DFT results

C4H8N2O4 (C2/m, no. 12), [100]–[010] shear strain: +3.6%
functional: HSE06+BSE
E_b (lowest direct exciton): 2.840 eV
E_opt (first bright exciton): 3.513 eV

γ-TiCu (P4/nmm)
functional: HSE06 hybrid DFT
calculated band gap: 0.00 eV

Nb2MnFeIr2Al2 (P-4m2, no. 115), biaxially strained by -0.75% in the (001) plane
functional: DFT-LDA
density of states within about 0.2 eV of the Fermi energy: 0.316 states/eV per atom
spin polarisation of the electronic states near the Fermi level: 59.15 %
max. atomic spin moment m_s: 1.003 μ_B
E_strain: 1.550 meV atom⁻¹
average in-plane stress (tensile positive): -2.501 GPa

Co7Al (Fm-3m), +1.6% biaxial strain in the (001) plane
functional: v2-sregTM
total magnetic moment per atom: 1.36 μB per atom